Simulation summary

* low-cristobalite SiO2(101) (single-silanol coverage: 4.9 nm⁻²), loss peak (mostly the O-H stretch of weakly hydrogen-bonded OH bonded to Si) in the infrared difference spectrum (after less before, reacting groups only, field normal to the surface, 20 cm-1 line width) of the step O-HfCl3* + tBuOH → O-HfCl2(OtBu)* + HCl (earlier: HfCl4 binds at O-H and loses Cl as HCl), A_cell = 1.6 nm²: r2SCAN+rVV10 (remark: not checked against measurements; the product may have lower forms) IR int. loss (normalized per cell, height-matched single line) 2.7 km/mol
* hydroxylated monoclinic HfO2(-111), with 2.3 terminal OH and 2.3 bridging OH per nm², loss peak (mostly the O-H stretch of hydrogen-bonded OH bonded to two Hf) in the infrared difference spectrum (after less before, reacting groups only, field normal to the surface, 20 cm-1 line width) of the step OH* + MeSO3H → O3SMe* + H2O, 1.3 nm² cell: r2SCAN+rVV10 (remark: not checked against measurements; the product may have lower forms) IR int. loss (normalized per cell, height-matched single line) 38 km/mol